CrNiPdPt [No. 10] (-1.6% (010) biaxial strain) was studied in SevenNet-l3i5 (machine-learned potential), where its average volume per atom equals 13.4 Å^3/atom.

Within GGA-PBEsol, Se$_7$TaY$_3$ [No. 63] is found to have an average volume per atom of 25.7 Å^3/atom.

Fe$_4$GaIr$_2$Ru$_2$Ti$_4$Zn$_3$ [No. 42] was studied in SevenNet-0 (machine-learned potential), where its average volume per atom equals 13.6 Å^3/atom.

Within HSE06 hybrid DFT, Co$_3$Ge$_4$Pd [No. 12] is found to have an average volume per atom of 13.6 Å^3/atom.